Within r2SCAN+rVV10, SrAl2S4 in Cccm is found to have a net magnetic moment μ of 0.00 μB per atom.
cubic antiperovskite Ca3SbN was studied in DFT (r2SCAN), where its net magnetic moment μ equals 0.00 μB per atom.
Within DFT (r2SCAN), ScMg2 in Cmmm is found to have a net magnetic moment μ of 0.00 μB per atom.
Y2ScNi2 in R-3 was studied in BEEF-vdW, where its net magnetic moment μ equals 0.00 μB per atom.
La2SbO2 in I4/mmm was studied in r2SCAN+rVV10, where its net magnetic moment μ equals 0.00 μB per atom.
Pt3Bi4Te2 in P31m was studied in rev-vdW-DF2, where its net magnetic moment μ equals 0.00 μB per atom.
Within DFT (r2SCAN), beta-Li3N is found to have a net magnetic moment μ of 0.00 μB per atom.
NaLi2BiCl6 in R-3 was studied in r2SCAN+rVV10, where its net magnetic moment μ equals 0.00 μB per atom.
Within DFT (PBEsol), Rh3PbGe2 in P21/c is found to have a net magnetic moment μ of 0.00 μB per atom.
Re2Si in I4/mmm was studied in DFT (r2SCAN), where its net magnetic moment μ equals 0.00 μB per atom.
Within DFT (r2SCAN), Ag2Sb2O7 in R-3m is found to have a net magnetic moment μ of 0.00 μB per atom.
Within rev-vdW-DF2, Cs3KCuCl5 in Imm2 is found to have a net magnetic moment μ of 0.00 μB per atom.
Within DFT (r2SCAN), cubic Laves phase SrIr2 is found to have a net magnetic moment μ of 0.16 μB per atom.
zinc-blende ZnTe was studied in hybrid DFT (HSE06), where its net magnetic moment μ equals 0.00 μB per atom.
Within DFT (r2SCAN), vacancy-ordered double perovskite Cs2HfCl6 is found to have a net magnetic moment μ of 0.00 μB per atom.
LaNiSbO6 in P312 was studied in r2SCAN+rVV10, where its net magnetic moment μ equals 0.00 μB per atom.